DFT results

r2SCAN run on tetragonal Nb4N3 (#139), Mn in solid solution, rich limits from the elemental reference phases or the onset of spontaneous vacancy formation, neglecting secondary compound phases (remark: this method missed its lab check) finished: equilibrium activation energy for diffusion by the Nb vacancy mechanism, relative to its most stable site (Nb-rich limit) = 5.03 eV, Q (V_Nb mechanism, equilibrium, N-rich, from the most stable site) = 3.40 eV
optB86b-vdW on r²SCAN geometries run on trigonal diniobium nitride (#162), Rh in solid solution, rich limits from the elemental reference phases or the onset of spontaneous vacancy formation, neglecting secondary compound phases (remark: the same calculation in r2SCAN missed its lab check) finished: equilibrium activation energy for diffusion by the Nb vacancy mechanism, relative to its most stable site (Nb-rich limit) = 5.55 eV, Q (V_Nb mechanism, equilibrium, N-rich, from the most stable site) = 3.97 eV